{"compound": "Mn₂O₃", "space_group": "R3̄", "method": "DFT (r2SCAN)", "theoretical least direct gap [eV]": 1.07, "experiment": "Mn2O3 (ζ, perovskite, P-1): band gap = 0.45 eV (direct)"}
{"compound": "CsCoF₄", "space_group": "P4/mbm", "method": "r²SCAN+U", "theoretical least direct gap [eV]": 2.67}